First-principles data

According to HSE06 hybrid DFT, the (10$\bar{1}$0) facet of LiInSe$_2$ (R$\bar{3}$m, rhombohedral) (film thickness 9.0 Å) (remark: doubtful) has a work function of 5.59 eV.

At the HSE06 hybrid DFT level, the point defect $\mathrm{v_{V}}^{0}$ in BaV$_2$F$_6$ (P$\bar{3}$1m, trigonal) (27-atom supercell) (remark: not the ground state) shows a net spin magnetisation per cell of 13 μ_B and a largest local magnetic moment (spin contribution) of 2.401 μ_B.

According to GGA-PBEsol, the point defect $\mathrm{Hg_{Ga}}$ (13-fold site) in VCo$_2$Ga$_3$ (P4/mmm, tetragonal) (1/12 substitution) has a substitutional energy of 1.34 eV.

According to GGA-PBEsol, Rb$_2$LiRhBr$_6$ (P$\bar{3}$m1, trigonal) (remark: doubtful) has a hole effective mass (harmonic mean over directions) of 2.363 m_0.

According to HSE06 hybrid DFT, FePt$_2$Zn (P4/mmm, tetragonal) has a N(E) within ~0.2 eV of E$_F$ of 0.280 states/eV per atom, a spin polarization P close to the Fermi level of -32.04 % and a largest local magnetic moment (spin contribution) of 3.520 μ_B.

At the HSE06 hybrid DFT level, the (001) surface of Ru2Ni (Cmcm) (10.5 Å film) shows a work function of 4.99 eV.

According to vdW-DF2, the (110) facet of Co$_2$PtNi$_2$Al$_5$ (P4/mmm, tetragonal) (film thickness 4.0 Å) has a work function of 4.98 eV.

At the r2SCAN meta-GGA level, the (110) facet of TaWCr$_2$ (Fm$\bar{3}$m, cubic) (film thickness 8.6 Å) shows a N(E) within ~0.2 eV of E$_F$ of 0.882 states/eV per atom.